Calculated properties

clean (10-10) facet of GaN, ordered monolayer of the sulfonic acid C4H10O3S (R-SO3H → RSO3* + H*, R = butyl, H* on a surface anion), 4.06 molecules per nm², 2 per cell by optB88-vdW on rev-vdW-DF2 geometries (remark: this kind of calculation missed its lab check; such changes were mostly too negative) => surface-dipole contribution to the work function change on coating (vacuum-level step, no band bending) -0.58 eV
clean h-La$_2$O$_3$(0001) surface, ordered monolayer of the thiol C8H18S (R-SH → RS* + H*, R = octyl, H* on a surface anion), 4.99 molecules per nm², 2 per cell by BEEF-vdW on rev-vdW-DF2 geometries (remark: this kind of calculation missed its lab check; such changes were mostly too negative; includes a rearrangement of the surface) => surface-dipole contribution to the work function change on coating (vacuum-level step, no band bending) -0.13 eV
bare (111)-oriented aluminum surface, ordered monolayer of the phosphonic acid C18H39O3P (R-PO(OH)2 → RPO3* + H2, R = octadecyl), 4.84 molecules per nm², 1 per cell by BEEF-vdW on rev-vdW-DF2 geometries (remark: this kind of calculation missed its lab check; such changes were mostly too negative; a thicker slab binds a little more weakly; the molecules pull a cation off the surface, and may etch it) => ΔWF upon coating -1.74 eV
bare (0001)-oriented titanium surface, ordered monolayer of the phosphonic acid C8H19O3P (R-PO(OH)2 → RPO3H* + ½ H2, R = octyl), 3.37 molecules per nm², 1 per cell by rev-vdW-DF2 (remark: this kind of calculation missed its lab check; r2SCAN+rVV10's magnetism here may be an artefact; such changes were mostly too negative; a packing that reacted further is lower, so the layer may not last; without spin, though the layer may be magnetic) => ΔWF upon coating -1.87 eV
bare AlN(10-10), ordered monolayer of the carboxylic acid C12H24O3 (R-COOH → RCOO* + H*, R = 11-hydroxyundecyl, H* on a surface anion), 3.24 molecules per nm², 1 per cell by r²SCAN+rVV10 on rev-vdW-DF2 geometries (remark: this kind of calculation missed its lab check; such changes were mostly too negative) => surface-dipole contribution to the work function change on coating (vacuum-level step, no band bending) -1.30 eV
clean (110) facet of RuAl, ordered monolayer of the phosphonic acid C11H25O3P (R-PO(OH)2 → RPO3H* + ½ H2, R = undecyl), 3.99 molecules per nm², 1 per cell by BEEF-vdW on rev-vdW-DF2 geometries (remark: this kind of calculation missed its lab check; r2SCAN+rVV10's magnetism here may be an artefact; such changes were mostly too negative) => ΔWF upon coating -0.97 eV
diamond(111) fully terminated by H, one H per top-layer C atom, ordered monolayer of the alkyne C6H10 (C-H* + R-C≡CH → C-CH=CHR*, R = butyl), 4.56 molecules per nm², 1 per cell by optB88-vdW on rev-vdW-DF2 geometries (remark: this kind of calculation missed its lab check; such changes were mostly too negative) => surface-dipole contribution to the work function change on coating (vacuum-level step, no band bending) -0.47 eV
bare (0001)-oriented cobalt surface, ordered monolayer of the sulfonic acid C10H5F17O3S (R-SO3H → RSO3* + ½ H2, R = 1H,1H,2H,2H-perfluorodecyl), 3.17 molecules per nm², 1 per cell by r²SCAN+rVV10 on rev-vdW-DF2 geometries (remark: this kind of calculation missed its lab check; such changes were mostly too negative) => ΔWF upon coating -0.59 eV
bare Nb(110), ordered monolayer of the amine C8H19N (R-NH2 → RNH2*, R = octyl), 5.21 molecules per nm², 2 per cell by BEEF-vdW on rev-vdW-DF2 geometries (remark: this kind of calculation missed its lab check; such changes were mostly too negative) => ΔWF upon coating -2.77 eV
bare (111)-oriented silver surface, ordered monolayer of the alkyne C10H18 (R-C≡CH → RCC* + ½ H2, R = octyl), 4.63 molecules per nm², 1 per cell by optB88-vdW on rev-vdW-DF2 geometries (remark: this kind of calculation missed its lab check; such changes were mostly too negative; noisy by about 0.05 eV) => ΔWF upon coating -1.56 eV
clean (110) facet of NiAl, ordered monolayer of the phosphonic acid C4H11O3P (R-PO(OH)2 → RPO3* + H2, R = butyl), 3.46 molecules per nm², 2 per cell by BEEF-vdW on rev-vdW-DF2 geometries (remark: this kind of calculation missed its lab check; such changes were mostly too negative; the molecules pull a cation off the surface, and may etch it) => ΔWF upon coating -1.65 eV
pristine (10-10) surface of wurtzite ZnO, ordered monolayer of the thiol C11H24S (R-SH → RS* + H*, R = undecyl, H* on a surface anion), 3.98 molecules per nm², 2 per cell by rev-vdW-DF2 (remark: this kind of calculation missed its lab check; such changes were mostly too negative) => surface-dipole contribution to the work function change on coating (vacuum-level step, no band bending) -0.80 eV
bare (111)-oriented platinum surface, ordered monolayer of the carboxylic acid C12H22O2 (R-COOH → RCOO* + ½ H2, R = undec-10-enyl), 4.28 molecules per nm², 2 per cell by BEEF-vdW on rev-vdW-DF2 geometries (remark: this kind of calculation missed its lab check; such changes were mostly too negative) => ΔWF upon coating -1.52 eV
hydroxylated m-HfO$_2$(-111), 2.3 terminal OH nm⁻² and 2.3 bridging OH nm⁻², ordered monolayer of the silanetriol C10H7F17O3Si (O-H* + R-Si(OH)3 → O-Si(OH)2R* + H2O, R = 1H,1H,2H,2H-perfluorodecyl), 2.29 molecules per nm², 1 per cell by BEEF-vdW on rev-vdW-DF2 geometries (remark: this kind of calculation missed its lab check; such changes were mostly too negative; the silanes aren't cross-linked; protons moved, so the layer isn't quite the equation's product; includes a rearrangement of the surface) => surface-dipole contribution to the work function change on coating (vacuum-level step, no band bending) -0.23 eV
bare (111)-oriented rhodium surface, ordered monolayer of the phosphonic acid C18H39O3P (R-PO(OH)2 → RPO3H* + ½ H2, R = octadecyl), 3.22 molecules per nm², 1 per cell by rev-vdW-DF2 (remark: this kind of calculation missed its lab check; such changes were mostly too negative) => ΔWF upon coating -1.66 eV
bare rutile SnO2(110), ordered monolayer of the sulfonic acid C4H10O3S (R-SO3H → RSO3* + H*, R = butyl, H* on a surface anion), 3.11 molecules per nm², 2 per cell by BEEF-vdW on rev-vdW-DF2 geometries (remark: this kind of calculation missed its lab check; sensitive to the slab's thickness; such changes were mostly too negative) => surface-dipole contribution to the work function change on coating (vacuum-level step, no band bending) -1.40 eV